- Al2SeSH2 (P1): r²SCAN (remark: doubtful: it includes the strain energy of another functional's geometry) E_form -0.62 eV per atom
- orthorhombic AuCs₃IBr (Imm2, orthorhombic): MN15 theoretical band gap Eg 4.63 eV
- tetragonal AlZrY (P4/nmm, tetragonal): MACE-MPA-0 (machine-learned potential) elastic stiffness coefficient c11 71.27 GPa, elastic stiffness coefficient c12 71.08 GPa, elastic stiffness coefficient c13 51.12 GPa, elastic stiffness coefficient c33 108.1 GPa, elastic stiffness coefficient c44 26.66 GPa
- rhombohedral W₂TaB₆ (R3̄m, rhombohedral), -0.5% [112̄0] uniaxial strain: PET-OMAD-S (machine-learned potential) total energy per atom referenced to zero strain 0.313 meV per atom, axial stress under uniaxial loading (tensile positive) -2.269 GPa
- Ru3Al (Fm-3m), on the lattice of Fe3Al: GGA-PBEsol frequency of the lowest Γ-point optical mode (negative values denote imaginary frequencies) 297.1 cm^-1
- rhombohedral Nb₃WC₃ (R3m, rhombohedral): MS0 density of states within about 0.2 eV of the Fermi energy 0.357 states/eV per atom
- tetragonal Pt₂NiAl (P4/mmm, tetragonal): EAM (force field) maximum zone-centre phonon frequency ω_max of the modelled cell 310.0 cm^-1
- tetragonal BaB₂C₂ (I4/mcm, tetragonal): GGA-PBEsol Voigt–Reuss–Hill shear modulus 83.39 GPa, Young's modulus E in the Hill approximation 205.1 GPa, elastic stiffness coefficient c11 310.4 GPa, elastic stiffness coefficient c12 178.7 GPa, elastic stiffness coefficient c13 27.31 GPa, elastic stiffness coefficient c33 169.8 GPa
- tetragonal ordered CdSe₀.₅Te₀.₅ (I4̄2d, tetragonal), at 1 gigapascals: bond-order (force field) (remark: without LO-TO splitting) ω_max(Γ) 229 cm^-1
- trigonal Ir₄Cu₃Ge₂ (P3̄m1, trigonal): r²SCAN crystallographic density Dx 15.38 g/cm³, avg. NN distance rNN 2.503 Å, unit-cell edge length a 4.163 Å, c 7.948 Å, average distance from the Ir site to its 14 nearest neighbors 2.755 Å
- tetragonal ZnSr₂Te₂F₂ (P4̄m2, tetragonal), +3.6% (100) biaxial strain, out-of-plane dimension fixed: TM average in-plane normal stress (+ tensile, − compressive) 3.737 GPa
- cubic In₂AgLi (Fm3̄m, cubic): vdW-DF density of states within about 0.2 eV of the Fermi energy 0.339 states/eV per atom, avg. Fermi velocity vF 12.85 10⁵ m/s